Computed values

formula & space group & case & functional & magnetic moment per atom [Bohr magnetons per atom] \\
\hline
NiLiO₂ & #12 & (100) biaxial strain, ε = +3% & PBEsol & 0.25 \\